Q: What does DFT (PBE) give for CoNiSe2 in P-3m1?
A: The average DOS within approximately ±0.2 eV of the Fermi level is 0.838 states/eV per atom and the average electron speed at the Fermi level is 3.306 10⁵ m/s.

Task: estimate the MACE-MPA-0 (machine-learned potential) result for CaPbSn2O6 in P4/mmm.
Answer: volume per atom 13.7 Å³ per atom